RuBeSi (I4mm); HSE06 with spin-orbit coupling where it matters, over all directions; me* 0.66 m_e